First-principles data

| crystal | space group | case | theory | remark | result |
|---|---|---|---|---|---|
| low-density amorphous InGaZnO₄ (5.24 g/cm³) | - | Zn atom (bonded to 3 O and 1 H; to 4 O without the defect; 1.73 Å from the defect) at an O vacancy holding one H (charge +1; as H on metal; the missing O was bonded to 2 Ga and 1 Zn; nearest metals Ga at 1.7 Å, Zn at 1.8 Å, Ga at 2.8 Å, Zn at 3.4 Å and Ga at 3.7 Å) | LAK on r²SCAN geometries | such values missed their lab check; a learned potential made the glass; the structure isn't a minimum in HSE06; includes a lasting rearrangement of the glass | ⁶⁷Zn NMR quadrupolar coupling parameter C_Q 29.6 MHz |
| 3L WS₂ (AbA/CaC/AcA) | - | stacking sequence read from the bottom up, capital letters denote anions | DFT (LDA) | not checked against measurements | valence band maximum with respect to the top-surface vacuum level -5.344 eV; conduction band edge E_c relative to the vacuum level on the upper side -4.256 eV |
| Rh | Fm-3m | hydrostatic tensile loading | RPBE | - | hydrostatic tensile stress at a mean linear strain of 0.8% 5.35 GPa; hydrostatic tensile stress at a mean linear strain of 2% 12.1 GPa; hydrostatic tensile stress at a mean linear strain of 4% 20.6 GPa; hydrostatic tensile stress at a mean linear strain of 6% 26.2 GPa; hydrostatic tensile stress at a mean linear strain of 8% 29.7 GPa |
| the gas-phase reaction Sn(OtBu)4 + HF → SnF(OtBu)3 + tBuOH | - | - | ωB97M-V//PBE0-D3(BJ) | not checked against measurements | ΔH_rxn at 298 K -22.2 kJ/mol; ΔG_rxn at 298 K and 1 bar -38 kJ/mol; ΔG_rxn at 500 K and 1 bar -51 kJ/mol; ΔG_rxn at 700 K and 1 bar -63 kJ/mol |
| Hf₀.₅Zr₀.₅O₂ in the antipolar Pbca structure with a cation-site Ce doping level of 6.25% | - | lattice-matched to the polar phase's (111) plane under -3% biaxial strain, own minimum-energy orientation, cation disorder from a single Hf₁₅Zr₁₅Ce₂O₆₄ SQS | r²SCAN+rVV10 | - | average Bader charge of Ce 2.40 e; average Bader charge of Hf 2.72 e; average Bader charge of Zr 2.68 e; average Bader charge of O -1.34 e |
| low quartz (SiO₂) | - | Si vacancy paired with C replacing Si (VSi–CSi), charge -3, spin 1/2, about C1 symmetry, nucleus: O with 1 Si at 1.58 Å, 2.26 Å from the atom with the most spin | r²SCAN on HSE06 geometries | HSE06, which gave the structure, may spread the hole too far | nuclear quadrupole coupling constant of ¹⁷O -5.64 MHz; Voronoi spin population of the atom 0.363 electrons |
| the gas-phase dissociative electron attachment e⁻ + ZrCpMe3 → ZrCpMe2⁻ + CH3 | - | - | B2GP-PLYP-D3(BJ)//ωB97X-D3(BJ) | not checked against measurements; a ground state's spin is unsure | thermodynamic energy threshold E_thr at 0 K 2.68 eV |
| amorphous mixed oxide of indium, gallium and zinc in the atomic proportions 10:1:1 | - | Ga atom (bonded to 5 O at 1.86 to 2.12 Å), undefected host, quenched structure no. 1 | r²SCAN with semicore states | such values missed their lab check; a learned potential made the glass | ⁷¹Ga C_Q -23.4 MHz |
| RhF₃ adsorbed on Si-terminated MnP-type RhSi(011) (axes b < a < c) | - | - | detailed balance with unit sticking on r²SCAN+rVV10//rev-vdW-DF2 | the same calculation in rev-vdW-DF2 missed its lab check on binding energies | log10(k_des/s⁻¹) at 200 °C -39.5; log10(k_des/s⁻¹) at 300 °C -29.5; log10(k_des/s⁻¹) at 400 °C -22.5 |
| the reaction CHCC* → CCC* + H* on Mo(111) | - | - | RPBE//rev-vdW-DF2 | not checked against measurements | energy of reaction with all species adsorbed separately 0.61 eV |
| the aqueous cleavage of the Si-N bond of Si(OSiH3)(NH2)2-NHSiH3 (a cluster model of silicon oxynitride) by HF with H3O⁺ | - | 3 further explicit waters, etchant at 1 mol/L, its parts already together, associative path | ωB97M-V/C-PCM//B3LYP-D4 | this method missed its lab check; the change with temperature is unreliable; probably overstates the barrier, as another protonated group would leave first; ωB97M-V's Si-N barriers are far below those from measured etch rates | log₁₀(k_TST/s⁻¹) per bond (80 °C, [preassociated etchant] = 1 M) 9.3 |
| amorphous Si3N4 with 4.3 NH2 and 4.3 NH per nm² | - | H2O adsorbed on a full inhibitor layer of pivalic acid (bound by tBuCOOH + NH2* → C5H9O2* + NH3; 3.4 per nm²), 1.16 nm² cell | transition-state theory on optB88-vdW//r²SCAN+rVV10 | r2SCAN+rVV10 missed its lab check on layers' densities and losses; one patch of a glass that a learned potential made; the slab has a lower form | 150 °C rate constant for desorption as the intact molecule, as log10(k/s⁻¹) 12.6 |
| Al-site Ir at a CsCl-type IrAl asymmetrical GB (Σ75, (3 -4 0)/(2 -11 10), 52.2°) | - | 1.49 antisites per square nanometer, most stable of the structures examined | PBEsol + Landauer transport | the same calculation in r2SCAN missed its lab check on pure metals' clean boundaries; includes any change in the boundary's own structure; a lower structure may exist; may not be converged | solute contribution to the specific grain boundary resistance -0.88 fΩ m² |
| O1 Zn1 | - | Zn vacancy paired with Cu replacing Zn (VZn–CuZn), charge -2, spin 1/2, about Cs symmetry, nucleus: O with 1 Cu at 1.82 Å and 2 Zn at 1.88 Å, 1.82 Å from the atom with the most spin | hybrid DFT (HSE06) | - | isotropic hyperfine interaction with the oxygen-17 nucleus -23.5 MHz; oxygen-17 anisotropic hyperfine constant b, defined by A∥ = a + 2b -19.3 MHz; nuclear quadrupole coupling constant of ¹⁷O 4.21 MHz; quadrupole asymmetry parameter 0.27; Voronoi spin population of the atom 0.112 electrons; local s-channel spin population (PAW-sphere projection) 0.003 electrons |
| Al(CH₃)Br* → Al(CH₃)* + Br* on Al/Sc-terminated Al₃Sc(111) | - | - | rev-vdW-DF2 | this method puts whole depositions too far uphill | energy of reaction with all species adsorbed separately -0.05 eV |
| antipolar orthorhombic Pbca HfO₂ with a magnesium cation fraction of 3.12% and a compensating oxygen-vacancy concentration of 1.56% of O sites | - | lattice-matched to the polar phase's (111) plane under +2% biaxial strain, own minimum-energy orientation, cation disorder from a single Hf₃₁MgO₆₃ SQS | DFT (PBEsol) | not checked against measurements | min(a_pc, b_pc, c_pc) 5.047 angstrom; intermediate edge length of the pseudocubic cell 5.088 angstrom; maximum pseudocubic lattice parameter 5.266 angstrom |
| cubic BAs | F-43m | interstitial Cu, charge +1, no free-carrier scattering, 1e20 defects/cm³ | PBEsol (partly with r²SCAN force constants) + T-matrix and Boltzmann transport | the same calculation in r2SCAN missed its lab check on dopants that give free carriers | lattice thermal conductivity (LTC) at T = 200 K 203 W/m-K; lattice thermal conductivity (LTC) at T = 400 K 126 W/m-K; lattice thermal conductivity (LTC) at T = 600 K 99.1 W/m-K |
| organosilicate glass (SiCOH) with one methyl group to each Si (modelled as Si22C22O33H66) | - | one HF molecule, at one cell's lowest site, centred 1.72 Å from the nearest atom of the undisturbed glass, closest contact H to O 1.62 Å | r²SCAN on r²SCAN+rVV10 geometries | not checked against measurements; the glass is a bond-switching model | incorporation energy relative to the isolated gas species (negative if bound) -0.40 eV |
| Ge(001)-(2×1) with all other surface sites capped by H | - | reaction Ge2H6(g) → GeH3* + GeH3* (dissociative adsorption) at the two atoms of one dimer (bare Ge and bare Ge), A = 2.56 nm² per surface cell | HSE06-D3(BJ)//r²SCAN+rVV10 with a ωB97M-V cluster correction | r2SCAN+rVV10 missed its lab check on barriers; other bonds change too; the product isn't quite the equation's | activation energy for the back reaction 1.25 eV |
| hydrolysis of the Ge–Si bond in the SiGe cluster model Ge(SiH₃)₂(OH)-SiH₃ by H2O in aqueous solution | - | 3 additional explicit water molecules, pure water, direct pathway without an adduct | r²SCAN-D4/SMD//B3LYP-D4 | this method missed its lab check | G_rel of the reactant complex (RC) at 25 °C, with the infinitely separated reactants set to zero 8.9 kJ/mol; Gibbs energy of activation Δ‡G at 25 °C referenced to the separated reactants (Ge–O bond making, Ge–Si bond breaking, hydrogen transfer) 158.4 kJ/mol; ΔG of the product complex vs. separated reactants (25 °C) 7.0 kJ/mol |
| gaseous VCl2 | - | name: vanadium dichloride | ωB97M-V//ωB97X-D3(BJ) | - | V 3d contribution to the orbital from which the electron is removed in vertical ionisation 62 %; V 4s contribution to the orbital from which the electron is removed in vertical ionisation 27 %; Cl 3p contribution to the orbital from which the electron is removed in vertical ionisation 10 %; RMS radius of the orbital vacated by vertical ionization 1.4 angstrom |
| wz-AlN:B,La with 12.5% B and 12.5% La as percentages of all cation sites | - | zero external stress, random alloy modelled by one Al₃₆B₆La₆N₄₈ SQS | DFT (r2SCAN) | the same calculation in r2SCAN+rVV10 missed its lab check | optical dielectric constant normal to the c-axis 5.00; ε_zz^∞ (z ∥ c) 5.10 |
| amorphous mixed oxide of indium, gallium and zinc in the atomic proportions 1:3:6 | - | O atom (bonded to 1 Ga and 2 Zn; 2.50 Å from the defect) at an O vacancy holding one H (charge -1; as H on metal; the missing O was bonded to 1 In, 2 Ga and 1 Zn; nearest metals Ga at 1.7 Å, Ga at 1.7 Å, Zn at 1.9 Å, In at 2.6 Å and Ga at 3.2 Å) | LAK on r²SCAN geometries | such values missed their lab check; a learned potential made the glass; metals trap two of the electrons, and in HSE06 such forms are almost never as stable as charge +1 | ¹⁷O C_Q 4.60 MHz |
| m-HfO₂ | - | Y replacing Hf (YHf), charge +1, spin 1, about C1 symmetry, nucleus: O with 2 Hf at 2.04 to 2.25 Å and 1 Y at 2.27 Å, 2.81 Å from the atom with the most spin | hybrid DFT (HSE06) | a lower, rearranged state exists | atomic p spin population ρ_p (PAW sphere) 0.437 electrons |